r2SCAN+U predicts that monoclinic Mg$_{3}$MnO$_{2}$(BO$_{3}$)$_{2}$ [C2/m, No. 12] has an avg. Bader vol. (Mg) of 4.6 Å3, an avg. Bader vol. (Mn) of 7.0 Å3, an avg. Bader vol. (B) of 1.5 Å3 and an avg. Bader vol. (O) of 13.4 Å3. r2SCAN+rVV10 shifted to the HSE06 gap gives orthorhombic C$_{6}$H$_{2}$K$_{2}$N$_{2}$O$_{4}$ [Pnma, No. 62] a refractive index for 589 nm light polarised parallel to the a-axis of 1.51, a refractive index at 589 nm for light polarized along b of 1.84 and a refractive index n$_{c}$ at 589 nm of 1.85.